DFT results

According to DFT (r2SCAN), an ordered alloy with La on 1 of 16 Mo sites in Mo in Im-3m (neutral Mo15La cell of symmetry Pm-3m, in tension along [100], other stresses relaxed) has a strain energy (at 1% tensile strain) of 1.8 meV/atom, a strain energy (at 2.5% tensile strain) of 10.8 meV/atom, a strain energy (at 5% tensile strain) of 41.1 meV/atom, a strain energy (at 7.5% tensile strain) of 86.5 meV/atom, a strain energy (at 8.8% tensile strain) of 113.3 meV/atom and a strain energy (at 10% tensile strain) of 141.7 meV/atom.